Computed values

crystal & space group & system & method & remark & result \\
\hline
NbWMo2 & Immm & (100) surface, 9.5 Å film & optB88-vdW & doubtful: it includes the strain energy of another functional's geometry & surface energy 3.55 J/m2 \\
Hf3Ni2Zn9 & Immm & (010) surface, 9.1 Å film & mBEEF & doubtful: it includes the strain energy of another functional's geometry & surface energy 1.48 J/m2 \\
Al3 In1 P4 & Cm & (010) slab, t$_{film}$ = 5.9 Å & r²SCAN+D4 & - & electron affinity 4.30 eV \\
Au2 Ca2 Cu1 & Immm & (100) slab, t$_{film}$ = 8.4 Å & GGA-PBEsol & doubtful & density of states within about 0.2 eV of the Fermi level 0.502 states/eV per atom \\